According to r2SCAN meta-GGA, PbIr2O6 [P-31m] has a real part of the dielectric function at 633 nm of 1.2 and an ε2 at 633 nm of 3.5.
At the r2SCAN meta-GGA level, Sc3Ni [Pnma] shows a real part of the dielectric function at 633 nm of -0.50 and an ε2 at 633 nm of 20.
At the r2SCAN meta-GGA level, HfZr2Ru3 [P4/mmm] shows a real part of the dielectric function at 633 nm of 5.5 and an ε2 at 633 nm of 24.
According to r2SCAN meta-GGA, Ba2Pd2In [Fdd2] has a real part of the dielectric function at 633 nm of -4.8 and an ε2 at 633 nm of 12.
At the r2SCAN meta-GGA level, Cu2AuZn5 [Fmmm] shows a real part of the dielectric function at 633 nm of -17 and an ε2 at 633 nm of 18.
According to r2SCAN meta-GGA, TbNiB4 [I4/mmm] has a real part of the dielectric function at 633 nm of 0.95 and an ε2 at 633 nm of 17.
According to r2SCAN+rVV10, In2GaBi2 [Ibam] has a real part of the dielectric function at 633 nm of -34 and an ε2 at 633 nm of 28.
According to r2SCAN meta-GGA, LaNi2Ga3 [P6/mmm] has a real part of the dielectric function at 633 nm of -3.1 and an ε2 at 633 nm of 15.
According to r2SCAN meta-GGA, ScRu2In [Fm-3m] has a real part of the dielectric function at 633 nm of 4.0 and an ε2 at 633 nm of 9.9.
At the r2SCAN meta-GGA level, Sc2V2C3 [C2/m] shows a real part of the dielectric function at 633 nm of 1.8 and an ε2 at 633 nm of 16.
According to r2SCAN meta-GGA, ScPd2Cu2 [C2/m] has a real part of the dielectric function at 633 nm of 1.8 and an ε2 at 633 nm of 17.
According to r2SCAN meta-GGA, Ca2Zn3Al [Fmmm] has a real part of the dielectric function at 633 nm of -13 and an ε2 at 633 nm of 8.2.
At the r2SCAN meta-GGA level, MgCu2-type YFe2 shows a real part of the dielectric function at 633 nm of -4.2 and an ε2 at 633 nm of 25.
At the r2SCAN+rVV10 level, Ca2In2Bi3 [C2/m] shows a real part of the dielectric function at 633 nm of 17 and an ε2 at 633 nm of 21.
At the r2SCAN meta-GGA level, Hf3Zr2TaN6 [C2/m] shows a real part of the dielectric function at 633 nm of -19 and an ε2 at 633 nm of 4.7.
At the r2SCAN meta-GGA level, YAgGa [P-6m2] shows a real part of the dielectric function at 633 nm of -4.6 and an ε2 at 633 nm of 19.
According to r2SCAN meta-GGA, Mg2Rh2PdZn5 [P4/mbm] has a real part of the dielectric function at 633 nm of -5.4 and an ε2 at 633 nm of 14.
At the r2SCAN meta-GGA level, TiNiPd2 [P4/mmm] shows a real part of the dielectric function at 633 nm of 6.9 and an ε2 at 633 nm of 48.
At the r2SCAN+rVV10 level, La2Tc2Br [P63/mmc] shows a real part of the dielectric function at 633 nm of 4.3 and an ε2 at 633 nm of 14.
According to r2SCAN+rVV10, Th3BSe2 [C2/m] has a real part of the dielectric function at 633 nm of 2.2 and an ε2 at 633 nm of 8.1.
At the r2SCAN meta-GGA level, LuNi2Ge2 [I4/mmm] shows a real part of the dielectric function at 633 nm of -0.87 and an ε2 at 633 nm of 10.
At the r2SCAN meta-GGA level, MoRhCu [Imm2] shows a real part of the dielectric function at 633 nm of 6.4 and an ε2 at 633 nm of 30.
At the r2SCAN meta-GGA level, Ru2NbSi [P4/mmm] shows a real part of the dielectric function at 633 nm of 11 and an ε2 at 633 nm of 24.
At the r2SCAN meta-GGA level, Pd8AuTe2 [C2/m] shows a real part of the dielectric function at 633 nm of -7.4 and an ε2 at 633 nm of 20.